Simulation summary

Within WC, TaTi$_3$C$_4$ (No. 221) is found to have a formation energy of -0.94 eV per atom.